Computed values

Task: estimate the rev-vdW-DF2 result for SiH3CH3 adsorbed on Mo/Si-terminated tetragonal MoSi2(110).
Answer: shortest bond from adsorbate Si to surface Si 2.50 Å, shortest bond from adsorbate Si to surface Mo 2.87 Å, shortest bond from adsorbate H to surface Mo 1.82 Å, C-H bond length within the adsorbate 1.10 Å, C-Si bond length within the adsorbate 1.89 Å and longest Si-H bond length within the adsorbate 1.89 Å

Q: What does rev-vdW-DF2 give for SiH2I adsorbed on the CH3O-precovered Si-terminated NbSi2(10-12) surface (7.8 CH3O/nm²) (1.53 nm² cell) (remark: the surface itself rearranges; the layer rearranges into a higher form than its reference, and a lower one may exist; an adsorbed state may be short-lived)?
A: The shortest bond from adsorbate Si to surface Si is 2.47 Å, the shortest bond from adsorbate Si to surface Nb is 2.62 Å, the shortest bond from adsorbate H to surface Nb is 1.90 Å, the longest Si-H bond length within the adsorbate is 1.80 Å and the Si-I bond length within the adsorbate is 2.61 Å.

Task: estimate the rev-vdW-DF2 result for SiH3SiH2/Si-terminated NiSi2(111) with an Cl precoverage of 9.5 nm⁻² (1.15 nm² cell) (remark: the surface itself rearranges; the layer rearranges into a higher form than its reference, and a lower one may exist).
Answer: shortest bond from adsorbate Si to surface Si 2.42 Å, longest Si-H bond length within the adsorbate 1.50 Å and Si-Si bond length within the adsorbate 2.35 Å

Task: estimate the rev-vdW-DF2 result for SiH2CH3 on CH3-covered C54 TiSi2(111) (Si-terminated, initially 10.3 CH3/nm²) (1.36 nm² cell) (remark: the surface itself rearranges; the layer rearranges into a higher form than its reference, and a lower one may exist; the layer has a lower arrangement that the search missed; may include a further rebuilding of the surface).
Answer: shortest bond from adsorbate Si to surface Si 2.46 Å, C-H bond length within the adsorbate 1.10 Å, C-Si bond length within the adsorbate 1.90 Å and Si-H bond length within the adsorbate 1.50 Å

Task: estimate the rev-vdW-DF2 result for SiH3 on Ru/Si-terminated RuSi(110) (CsCl type) with 8.2 Cl/nm² precoverage (0.97 nm² cell) (remark: the surface itself rearranges; the layer has a lower arrangement that the search missed; the search may have missed a lower arrangement of the layer).
Answer: shortest bond from adsorbate Si to surface Si 2.30 Å, shortest bond from adsorbate Si to surface Ru 2.44 Å, shortest bond from adsorbate H to surface Ru 1.69 Å and longest Si-H bond length within the adsorbate 1.73 Å

Task: estimate the rev-vdW-DF2 result for SiHCl2 adsorbed on Ni/Si-terminated NiSi(111) precovered with 1.9 (EtCp) per nm² (1.54 nm² cell).
Answer: shortest bond from adsorbate Si to surface Si 2.35 Å, Cl-Si bond length within the adsorbate 2.10 Å and Si-H bond length within the adsorbate 1.49 Å